Relaxed structures from a DFT study of Cu at the coincidence interface of Ir(111) with Ti(0001)

They can include metastable forms and reference structures, such as a clean host or a free molecule. Learned potentials proposed many of the starting structures, and made any amorphous part.

A slab (CuIr95Ti52, net moment 14.1 μB), relaxed in r2SCAN with the first 29 atoms held:
148
Lattice="10.8748 0 0 -5.4374 9.4178 0 0 0 33.02" pbc="T T F"
Ti -0.003 6.283 13.247
Ti 9.043 0.296 13.292
Ti 1.164 1.442 13.292
Ti 4.13 2.063 13.284
Ti 7.022 2.554 13.284
Ti -1.007 3.311 13.296
Ti 2.098 4.223 13.311
Ti 5.151 4.813 13.284
Ti -2.836 5.494 13.311
Ti 3.072 6.899 13.296
Ti 6.096 7.692 13.292
Ti -2.074 8.638 13.296
Ti 0.731 9.131 13.311
Ir 4.12 0.722 15.404
Ir 6.867 0.849 15.409
Ir 2.732 3.05 15.409
Ir 5.435 3.143 15.382
Ir 0.083 3.153 15.443
Ir 8.189 3.216 15.404
Ir -1.328 5.503 15.405
Ir 1.335 5.525 15.405
Ir 3.995 5.492 15.404
Ir 6.705 5.531 15.409
Ir -2.756 7.773 15.443
Ir -0.016 7.82 15.405
Ir 2.665 7.922 15.443
Ir 1.378 0.697 15.53
Ir 9.582 0.853 15.53
Ir 5.344 7.88 15.53
Ti -0.003 0.005 6.511
Ti 2.903 0.748 6.529
Ti 5.837 1.454 6.531
Ti 8.776 2.15 6.53
Ti 0.825 2.902 6.497
Ti 3.769 3.641 6.53
Ti 6.697 4.339 6.531
Ti -1.257 5.069 6.499
Ti 1.677 5.805 6.499
Ti 4.624 6.534 6.531
Ti -3.346 7.257 6.497
Ti -0.429 7.978 6.5
Ti 2.512 8.693 6.497
Ti -0.004 6.283 8.648
Ti 9.205 0.446 8.68
Ti 1.212 1.227 8.679
Ti 4.166 1.939 8.685
Ti 7.111 2.649 8.685
Ti -0.853 3.387 8.659
Ti 2.064 4.103 8.656
Ti 5.025 4.842 8.686
Ti -2.925 5.584 8.656
Ti 2.93 6.996 8.659
Ti 5.885 7.758 8.679
Ti -2.087 8.468 8.659
Ti 0.852 9.164 8.656
Ti 2.872 0.749 11.037
Ti 5.811 1.422 11.046
Ti 8.79 2.123 11.037
Ti 0.836 2.975 11.012
Ti 3.755 3.678 11.047
Ti 6.737 4.332 11.046
Ti -1.244 5.042 10.996
Ti 1.693 5.829 10.995
Ti 4.64 6.56 11.037
Ti -3.288 7.21 11.012
Ti -0.458 7.979 10.996
Ti 2.441 8.665 11.012
Ti -0.003 0.004 11.075
Ir 5.451 0.015 17.703
Ir 8.162 0.046 17.725
Ir 1.389 2.331 17.724
Ir 4.087 2.344 17.716
Ir -1.35 2.4 17.726
Ir 6.8 2.376 17.716
Ir 0.018 4.713 17.7
Ir 2.718 4.694 17.703
Ir 5.416 4.71 17.716
Ir 8.136 4.721 17.703
Ir -1.373 7.051 17.7
Ir 1.348 7.085 17.7
Ir 4.034 7.058 17.726
Ir 6.754 7.053 17.724
Ir -2.692 9.391 17.726
Ir -0.002 0.004 17.761
Ir 0.002 1.574 19.938
Ir 2.728 1.557 19.929
Ir 5.445 1.573 19.917
Ir 8.163 1.591 19.929
Ir -1.359 3.943 19.922
Ir 1.357 3.921 19.922
Ir 4.071 3.92 19.916
Ir 6.791 3.936 19.917
Ir -2.726 6.287 19.922
Ir -0.002 6.282 19.92
Ir 2.702 6.277 19.922
Ir 5.417 6.282 19.93
Ir -4.08 8.633 19.937
Ir -1.349 8.627 19.922
Ir 1.365 8.639 19.922
Ir 4.074 8.64 19.938
Ir 4.081 0.787 22.144
Ir 6.794 0.788 22.145
Ir 2.717 3.144 22.145
Ir 5.436 3.142 22.138
Ir 8.153 3.147 22.144
Ir -1.36 5.498 22.148
Ir 1.356 5.498 22.148
Ir 4.074 5.494 22.144
Ir 6.796 5.496 22.145
Ir -0.002 7.85 22.148
Ir 1.368 0.792 22.15
Ir 9.506 0.795 22.151
Ir -0.002 3.134 22.155
Ir 5.434 7.841 22.151
Ir -2.728 7.855 22.155
Ir 2.724 7.856 22.154
Cu -0.001 0.004 24.302
Ir 4.081 2.358 24.347
Ir 6.792 2.362 24.345
Ir 5.434 4.707 24.346
Ir 2.725 0.005 24.359
Ir 5.438 0.001 24.355
Ir 8.149 0.006 24.359
Ir -1.366 2.365 24.359
Ir 1.363 2.362 24.36
Ir -2.72 4.715 24.356
Ir -0.002 4.712 24.362
Ir 2.714 4.712 24.355
Ir -1.361 7.066 24.362
Ir 1.358 7.066 24.362
Ir 4.072 7.059 24.358
Ir 6.795 7.06 24.36
Ir -0.002 1.553 26.486
Ir 2.71 1.567 26.515
Ir 5.439 1.574 26.524
Ir 8.164 1.567 26.515
Ir -1.366 3.924 26.528
Ir 1.358 3.923 26.529
Ir 4.077 3.925 26.523
Ir 6.794 3.928 26.523
Ir -2.724 6.284 26.529
Ir -0.002 6.282 26.531
Ir 2.722 6.278 26.529
Ir 5.435 6.291 26.515
Ir -4.096 8.646 26.486
Ir -1.36 8.641 26.528
Ir 1.362 8.639 26.53
Ir 4.092 8.644 26.486

A slab (CuIr96Ti52, net moment 12.7 μB), relaxed in r2SCAN with the first 29 atoms held:
149
Lattice="10.8748 0 0 -5.4374 9.4178 0 0 0 33.02" pbc="T T F"
Ti -0.003 6.283 13.247
Ti 9.043 0.296 13.292
Ti 1.164 1.442 13.292
Ti 4.13 2.063 13.284
Ti 7.022 2.554 13.284
Ti -1.007 3.311 13.296
Ti 2.098 4.223 13.311
Ti 5.151 4.813 13.284
Ti -2.836 5.494 13.311
Ti 3.072 6.899 13.296
Ti 6.096 7.692 13.292
Ti -2.074 8.638 13.296
Ti 0.731 9.131 13.311
Ir 4.12 0.722 15.404
Ir 6.867 0.849 15.409
Ir 2.732 3.05 15.409
Ir 5.435 3.143 15.382
Ir 0.083 3.153 15.443
Ir 8.189 3.216 15.404
Ir -1.328 5.503 15.405
Ir 1.335 5.525 15.405
Ir 3.995 5.492 15.404
Ir 6.705 5.531 15.409
Ir -2.756 7.773 15.443
Ir -0.016 7.82 15.405
Ir 2.665 7.922 15.443
Ir 1.378 0.697 15.53
Ir 9.582 0.853 15.53
Ir 5.344 7.88 15.53
Cu 5.433 3.138 4.73
Ti -0.002 0.006 6.525
Ti 2.939 0.79 6.471
Ti 8.723 2.16 6.472
Ti 0.814 2.902 6.506
Ti -1.259 5.072 6.5
Ti 1.675 5.803 6.5
Ti 4.643 6.485 6.473
Ti -3.34 7.268 6.505
Ti -0.424 7.979 6.501
Ti 2.519 8.682 6.507
Ti 5.839 1.441 6.575
Ti 3.758 3.648 6.574
Ti 6.709 4.345 6.574
Ti -0.888 3.362 8.64
Ti -0.003 6.283 8.648
Ti 2.97 6.977 8.641
Ti -2.092 8.511 8.64
Ti 9.197 0.487 8.668
Ti 1.253 1.215 8.667
Ti 4.155 1.932 8.71
Ti 7.124 2.643 8.711
Ti 2.019 4.112 8.68
Ti 5.025 4.857 8.711
Ti -2.895 5.619 8.68
Ti 5.855 7.731 8.668
Ti 0.868 9.121 8.68
Ti 2.871 0.745 11.04
Ti 5.811 1.42 11.044
Ti 8.793 2.123 11.04
Ti 0.826 2.967 11.01
Ti 3.753 3.679 11.043
Ti 6.738 4.332 11.044
Ti -1.231 5.031 10.994
Ti 1.695 5.845 10.994
Ti 4.638 6.562 11.04
Ti -3.29 7.222 11.011
Ti -0.473 7.972 10.994
Ti 2.453 8.659 11.01
Ti -0.003 0.004 11.072
Ir 5.451 0.018 17.704
Ir 8.162 0.047 17.727
Ir 1.389 2.331 17.727
Ir 4.093 2.348 17.708
Ir -1.35 2.399 17.729
Ir 6.795 2.38 17.708
Ir 0.018 4.713 17.701
Ir 2.72 4.694 17.704
Ir 5.417 4.704 17.708
Ir 8.135 4.721 17.704
Ir -1.373 7.051 17.701
Ir 1.348 7.086 17.701
Ir 4.036 7.059 17.729
Ir 6.754 7.054 17.727
Ir -2.692 9.392 17.729
Ir -0.002 0.004 17.759
Ir 0.003 1.578 19.936
Ir 2.73 1.56 19.926
Ir 5.446 1.573 19.921
Ir 8.162 1.592 19.927
Ir -1.359 3.944 19.923
Ir 1.359 3.922 19.924
Ir 4.071 3.922 19.921
Ir 6.793 3.937 19.921
Ir -2.726 6.287 19.924
Ir -0.001 6.283 19.921
Ir 2.703 6.277 19.923
Ir 5.418 6.28 19.927
Ir -4.077 8.632 19.936
Ir -1.347 8.629 19.923
Ir 1.365 8.641 19.924
Ir 4.072 8.64 19.936
Ir 4.08 0.789 22.147
Ir 6.796 0.789 22.147
Ir 2.717 3.143 22.148
Ir 5.436 3.144 22.142
Ir 8.153 3.146 22.147
Ir 4.076 5.496 22.147
Ir 6.795 5.499 22.148
Ir 1.361 0.789 22.151
Ir 9.513 0.792 22.152
Ir -0.001 3.147 22.151
Ir -1.36 5.499 22.151
Ir 1.357 5.499 22.151
Ir -2.716 7.851 22.152
Ir -0.001 7.852 22.151
Ir 2.715 7.851 22.152
Ir 5.435 7.85 22.152
Ir -0.001 0.005 24.358
Ir 2.72 0.004 24.358
Ir 5.438 0.005 24.359
Ir 8.155 0.006 24.359
Ir -1.361 2.362 24.358
Ir 1.359 2.359 24.359
Ir 4.078 2.358 24.357
Ir 6.796 2.361 24.357
Ir -2.721 4.715 24.359
Ir -0.001 4.714 24.361
Ir 2.717 4.712 24.359
Ir 5.435 4.713 24.357
Ir -4.08 7.067 24.359
Ir -1.359 7.068 24.361
Ir 1.358 7.067 24.361
Ir 4.075 7.067 24.358
Ir 0 1.574 26.53
Ir 2.719 1.573 26.529
Ir 5.439 1.574 26.529
Ir 8.157 1.574 26.529
Ir -1.361 3.929 26.531
Ir 1.357 3.927 26.531
Ir 4.077 3.927 26.529
Ir 6.795 3.93 26.529
Ir -2.719 6.286 26.532
Ir 0 6.283 26.532
Ir 2.719 6.281 26.531
Ir 5.436 6.284 26.529
Ir -4.078 8.638 26.529
Ir -1.358 8.639 26.531
Ir 1.362 8.636 26.532
Ir 4.078 8.637 26.53

A slab (CuIr96Ti52, net moment 12.4 μB), relaxed in r2SCAN with the first 29 atoms held:
149
Lattice="10.8748 0 0 -5.4374 9.4178 0 0 0 33.02" pbc="T T F"
Ti -0.003 6.283 13.247
Ti 9.043 0.296 13.292
Ti 1.164 1.442 13.292
Ti 4.13 2.063 13.284
Ti 7.022 2.554 13.284
Ti -1.007 3.311 13.296
Ti 2.098 4.223 13.311
Ti 5.151 4.813 13.284
Ti -2.836 5.494 13.311
Ti 3.072 6.899 13.296
Ti 6.096 7.692 13.292
Ti -2.074 8.638 13.296
Ti 0.731 9.131 13.311
Ir 4.12 0.722 15.404
Ir 6.867 0.849 15.409
Ir 2.732 3.05 15.409
Ir 5.435 3.143 15.382
Ir 0.083 3.153 15.443
Ir 8.189 3.216 15.404
Ir -1.328 5.503 15.405
Ir 1.335 5.525 15.405
Ir 3.995 5.492 15.404
Ir 6.705 5.531 15.409
Ir -2.756 7.773 15.443
Ir -0.016 7.82 15.405
Ir 2.665 7.922 15.443
Ir 1.378 0.697 15.53
Ir 9.582 0.853 15.53
Ir 5.344 7.88 15.53
Cu 0.001 6.278 4.682
Ti 0.806 2.937 6.442
Ti -3.308 7.249 6.444
Ti 2.485 8.654 6.442
Ti 10.868 0.001 6.505
Ti 2.902 0.745 6.534
Ti 5.847 1.447 6.541
Ti 8.772 2.148 6.533
Ti 3.758 3.627 6.541
Ti 6.69 4.346 6.541
Ti -1.247 5.08 6.542
Ti 1.656 5.805 6.545
Ti 4.621 6.528 6.534
Ti -0.425 7.955 6.542
Ti 9.181 0.416 8.655
Ti 1.197 1.256 8.655
Ti 4.181 1.918 8.69
Ti 7.116 2.668 8.69
Ti -0.842 3.358 8.668
Ti 2.05 4.068 8.666
Ti 4.999 4.835 8.689
Ti -2.948 5.605 8.665
Ti -0.007 6.28 8.719
Ti 2.944 7.018 8.67
Ti 5.917 7.75 8.655
Ti -2.117 8.465 8.668
Ti 0.882 9.164 8.665
Ti 2.862 0.753 11.035
Ti 5.812 1.422 11.049
Ti 8.788 2.111 11.035
Ti 0.833 2.975 11.009
Ti 3.755 3.674 11.048
Ti 6.733 4.331 11.049
Ti -1.259 5.026 10.995
Ti 1.71 5.823 10.994
Ti 4.65 6.562 11.035
Ti -3.286 7.209 11.01
Ti -0.464 7.996 10.995
Ti 2.44 8.661 11.01
Ti 10.87 0.003 11.067
Ir 5.452 0.019 17.704
Ir 8.163 0.048 17.727
Ir 1.39 2.332 17.728
Ir 4.094 2.349 17.708
Ir -1.349 2.4 17.729
Ir 6.796 2.381 17.708
Ir 0.019 4.714 17.701
Ir 2.721 4.695 17.705
Ir 5.418 4.705 17.708
Ir 8.135 4.722 17.704
Ir -1.372 7.052 17.701
Ir 1.349 7.087 17.701
Ir 4.037 7.06 17.73
Ir 6.755 7.055 17.727
Ir -2.692 9.393 17.729
Ir -0.001 0.005 17.76
Ir 0.005 1.58 19.936
Ir 2.731 1.562 19.927
Ir 5.447 1.574 19.921
Ir 8.163 1.593 19.927
Ir -1.358 3.946 19.923
Ir 1.36 3.924 19.924
Ir 4.073 3.923 19.921
Ir 6.794 3.939 19.921
Ir -2.724 6.288 19.924
Ir 0 6.285 19.921
Ir 2.705 6.278 19.924
Ir 5.419 6.282 19.927
Ir -4.076 8.634 19.936
Ir -1.346 8.63 19.923
Ir 1.366 8.642 19.924
Ir 4.073 8.641 19.936
Ir 4.081 0.792 22.147
Ir 6.798 0.792 22.148
Ir 2.719 3.146 22.148
Ir 5.438 3.146 22.142
Ir 8.155 3.149 22.148
Ir 4.077 5.498 22.148
Ir 6.797 5.501 22.148
Ir 1.363 0.791 22.152
Ir 9.515 0.794 22.152
Ir 0.001 3.15 22.152
Ir -1.358 5.501 22.151
Ir 1.359 5.501 22.151
Ir -2.715 7.853 22.152
Ir 0.001 7.854 22.151
Ir 2.716 7.853 22.152
Ir 5.437 7.853 22.152
Ir 0.001 0.008 24.358
Ir 2.722 0.007 24.358
Ir 5.44 0.008 24.359
Ir 8.157 0.009 24.359
Ir -1.359 2.365 24.359
Ir 1.361 2.362 24.359
Ir 4.081 2.361 24.357
Ir 6.798 2.364 24.357
Ir -2.719 4.718 24.36
Ir 0.001 4.717 24.361
Ir 2.719 4.715 24.359
Ir 5.437 4.715 24.357
Ir -4.078 7.07 24.359
Ir -1.357 7.071 24.361
Ir 1.36 7.07 24.361
Ir 4.077 7.07 24.359
Ir 0.002 1.577 26.53
Ir 2.721 1.576 26.53
Ir 5.442 1.577 26.529
Ir 8.159 1.577 26.53
Ir -1.359 3.932 26.531
Ir 1.359 3.93 26.532
Ir 4.08 3.93 26.529
Ir 6.797 3.933 26.529
Ir -2.717 6.289 26.532
Ir 0.002 6.286 26.532
Ir 2.721 6.284 26.531
Ir 5.439 6.287 26.529
Ir -4.076 8.641 26.53
Ir -1.356 8.642 26.531
Ir 1.364 8.639 26.532
Ir 4.08 8.64 26.53
